Calculated properties

| Formula | Case | Method | Remark | E_vac − E_VBM(bulk) averaged over both surfaces [eV] |
|---|---|---|---|---|
| m-ZrO2 (001) slab in vacuum (P21/c, 6 cation layers) | at -3% biaxial strain, bare | HSE06 on r2SCAN+rVV10 geometries | this method missed its lab check; the k-mesh can miss a band edge | 8.68 |
| slab model of the orthorhombic Pca21 Hf0.5Zr0.5O2 (010) surface (free-standing, 6 cation layers) | polar axis c, Hf and Zr in alternate planes, with 4 H2O taken up on each face per 27 Å² cell | r2SCAN+rVV10 | the same calculation in HSE06 missed its lab check; some molecules are loosely bound and turn easily; sensitive to the arrangement of H; the k-mesh can miss a band edge | 7.78 |
| m-HfO2 (111) slab in vacuum (P21/c, 5 cation layers) | in-plane lattice relaxed, with areas as cut, bare | one-shot HSE06 on r2SCAN+rVV10 orbitals and geometries | this method missed its lab check; the k-mesh can miss a band edge | 8.08 |